{"compound": "aluminum gallium phosphide Al3GaP4", "space_group": "#215", "system": "neutral Al vacancy, supercell of 32 atoms", "method": "DFT-PBEsol", "mean outward shift of the defect site's first shell of neighbours [Å]": -0.114, "largest shift of a host atom [Å]": 0.115}
{"compound": "In3PAsSb", "space_group": "#8", "system": "(010) facet, film thickness 8.7 Å", "method": "hybrid DFT (HSE06)", "electron affinity [eV]": 3.6}
{"compound": "2H-TaS2", "space_group": "P63/mmc", "system": "Bi substituting for S, 1 in 16", "method": "optB88-vdW", "density of states within about 0.4 eV of the Fermi level [states/eV per atom]": 0.575}
{"compound": "m-HfO2", "system": "(001) facet, film thickness 10.3 Å", "method": "DFT-PBEsol", "surface energy [J/m²]": 1.7}